{"formula": "cubic ordered Ga0.75Al0.25P", "sg": "P-43m", "case": "Ag_Al defect, chemically ordered alloy, elemental reservoirs (Δμ_i = 0 for all species)", "xc": "rev-vdW-DF2 with HSE06 band edges", "remark": "not checked against measurements", "midgap formation energy [eV]": 2.81, "thermodynamically stable charge state at E_F = E_VBM + E_g/2 [e]": -2}
{"formula": "tetragonal ordered AlSb0.5As0.5", "sg": "P-4m2", "case": "C_Al defect, chemically ordered alloy, elemental reservoirs (Δμ_i = 0 for all species)", "xc": "r²SCAN+rVV10 with HSE06 band edges", "remark": "not checked against measurements", "midgap formation energy [eV]": 4.92, "thermodynamically stable charge state at E_F = E_VBM + E_g/2 [e]": 1}
{"formula": "zinc-blende CdTe", "sg": "F-43m", "case": "Zr on Cd's site, with the pure elements as reservoirs", "xc": "rev-vdW-DF2 with HSE06 band edges", "remark": "not checked against measurements", "midgap formation energy [eV]": 0.20, "thermodynamically stable charge state at E_F = E_VBM + E_g/2 [e]": 2}
{"formula": "Zn4SeS3", "sg": "P-43m, No. 215", "case": "B on the Zn site, an ordered alloy, with the pure elements as reservoirs", "xc": "rev-vdW-DF2 with HSE06 band edges", "remark": "not checked against measurements", "midgap formation energy [eV]": 1.95, "thermodynamically stable charge state at E_F = E_VBM + E_g/2 [e]": 1}